{"formula": "tetragonal Ca2Pt3RuSi4", "sg": "P-4m2, no. 115", "xc": "r²SCAN", "D(E) averaged from about 0.4 eV below to about 0.4 eV above EF [states/eV per atom]": 0.354}
{"formula": "tetragonal Ni2RhRu(100)", "sg": "I-4m2, no. 119", "case": "d_slab = 5.4 Å", "xc": "PBEsol", "work function φ [eV]": 5.06}
{"formula": "beta-TaNO", "sg": "P21/c", "xc": "GW (G0W0@r2SCAN)", "calculated largest gap near EF [eV]": 2.860, "calculated energy gap between occupied and unoccupied states [eV]": 2.860, "observed": "band gap 2.5 eV"}
{"formula": "orthorhombic AlTi", "sg": "Pmma, no. 51", "case": "Ti-site Mo (next to 6 Al and 6 Ti), on 1 of 16 sublattice sites", "xc": "r²SCAN", "D(E) averaged from about 0.4 eV below to about 0.4 eV above EF [states/eV per atom]": 0.889}
{"formula": "V4Mo", "sg": "R-3m", "case": "(0001) surface, 13.0 Å film", "xc": "HSE06", "D(E) averaged from about 0.2 eV below to about 0.2 eV above EF [states/eV per atom]": 1.001}
{"formula": "tetragonal As3RbZn4", "sg": "P4/mmm, no. 123", "case": "As-site Sn (8-fold site), on 1 of 12 sublattice sites", "xc": "r²SCAN", "lattice constant a [Å]": 4.145, "lattice constant c [Å]": 10.53, "average of the 8 shortest interatomic distances from the doping site [Å]": 2.715, "relative change in volume per atom [%]": 1.017}
{"formula": "hexagonal LaNi3Zn2", "sg": "P6/mmm, no. 191", "xc": "r²SCAN", "lattice constant a [Å]": 5.252, "lattice constant c [Å]": 3.832}
{"formula": "orthorhombic AgSbSn", "sg": "Pbca, no. 61", "xc": "PBEsol", "calculated band-gap energy [eV]": 0.00}
{"formula": "Au2In3Sn", "sg": "P-4m2", "case": "neutral In vacancy (site 3 of 3), 24-atom cell, from the pure elements", "xc": "r2SCAN+rVV10", "remark": "doubtful: it includes the strain energy of another functional's geometry", "defect formation enthalpy ΔHf [eV]": 1.02}
{"formula": "monoclinic Ge2Ni3PdSi2Ti2", "sg": "C2, no. 5", "xc": "MS-PBEl", "remark": "doubtful: it includes the strain energy of another functional's geometry", "formation enthalpy [eV per atom]": -0.50}
{"formula": "Zr6AuAg", "sg": "Pm-3", "case": "Ni substituting for Ag, 1 in 4", "xc": "PBEsol", "substitutional energy [eV]": -0.04}
{"formula": "monoclinic Al2Cu2Zn", "sg": "P2/c, no. 13", "case": "Zn-site Mg, on 1 of 6 sublattice sites", "xc": "r²SCAN", "substitutional energy [eV]": 0.16}